Simulation summary

[PBEsol+DMFT at 600 K] tetragonal lithium cobalt silicate [I-42m], double counting: following, kelvin: 600: average long-lived magnetic moment of the Co atoms from DMFT = 2.9 μ_B
[PBEsol+DMFT at 600 K] tetragonal CoSrCl₄ [I4₁/a], double counting: following, kelvin: 600: average long-lived magnetic moment of the Co atoms from DMFT = 2.9 μ_B